MnFePdNi5 (space group Immm, No. 71), -1.2% equibiaxial strain in (010)
functional: DFT (PBEsol)
longest Ni–X distance (X = first-shell neighbor): 2.553 Å
out-of-plane strain ε⊥ for the (010) orientation: 0.907 %

Co2Ni5 (space group Immm), -1% uniaxial strain along [100]
functional: DFT (PBEsol)
longest Ni–X distance (X = first-shell neighbor): 2.458 Å
average transverse strain: 0.287 %

HfNiSi2 (space group Pmn21, No. 31), +1.5% equibiaxial strain in (001)
functional: DFT (PBEsol)
longest Ni–X distance (X = first-shell neighbor): 2.569 Å
out-of-plane strain ε⊥ for the (001) orientation: -1.143 %

Fe2CoNiB2 (space group Pma2, No. 28), +0.5% equibiaxial strain in (001)
functional: DFT (PBEsol)
longest Ni–X distance (X = first-shell neighbor): 2.677 Å
out-of-plane strain ε⊥ for the (001) orientation: -0.400 %

FeCoNi2 (space group Pmm2, No. 25)
functional: DFT (PBE)
longest Ni–X distance (X = first-shell neighbor): 2.591 Å

FeNiBi2 (space group Cmmm, No. 65)
functional: DFT (PBEsol)
longest Ni–X distance (X = first-shell neighbor): 2.792 Å

CoNi2Si6 (space group Immm, No. 71), at 2.5 GPa
functional: DFT (r2SCAN)
longest Ni–X distance (X = first-shell neighbor): 2.316 Å
volume change: -1.304 %

IrPt2NiSi4 (space group Pm, No. 6), -4.5% equibiaxial strain in (001)
functional: DFT (PBEsol)
longest Ni–X distance (X = first-shell neighbor): 2.916 Å
out-of-plane strain ε⊥ for the (001) orientation: 4.591 %

MnFe4Pt2Ni3 (space group Pm, No. 6), -0.5% [010] uniaxial strain
functional: DFT (PBE)
longest Ni–X distance (X = first-shell neighbor): 2.692 Å
average transverse strain: 0.131 %

Pt3NiSi4 (space group Pm), +2% biaxial strain in the (001) plane
functional: DFT (PBE)
longest Ni–X distance (X = first-shell neighbor): 2.880 Å
out-of-plane strain ε⊥ for the (001) orientation: -1.926 %

CoNiGe2 (space group Pmn21), -1% biaxial strain in the (001) plane
functional: DFT (PBE)
longest Ni–X distance (X = first-shell neighbor): 2.915 Å
out-of-plane strain ε⊥ for the (001) orientation: 1.107 %

Ni3GeSi2 (space group Pm, No. 6), +2% [001] uniaxial strain
functional: DFT (r2SCAN)
longest Ni–X distance (X = first-shell neighbor): 2.758 Å
average transverse strain: -0.904 %

Ti3NiSi4 (space group Pm), +1% uniaxial strain along [010]
functional: DFT (LDA)
longest Ni–X distance (X = first-shell neighbor): 2.838 Å
average transverse strain: -0.529 %

Fe4Co3Ni (space group Pmm2, No. 25), +2% equibiaxial strain in (010)
functional: DFT (PBEsol)
longest Ni–X distance (X = first-shell neighbor): 2.544 Å
out-of-plane strain ε⊥ for the (010) orientation: -1.356 %

Fe3Ni2 (space group C2/m), -1.5% uniaxial strain along [001]
functional: DFT (PBEsol)
longest Ni–X distance (X = first-shell neighbor): 2.808 Å
average transverse strain: 0.282 %

Ni3Sn4 (space group C2/m, No. 12), at 1.5 GPa
functional: DFT (PBE)
longest Ni–X distance (X = first-shell neighbor): 2.766 Å
volume change: -1.473 %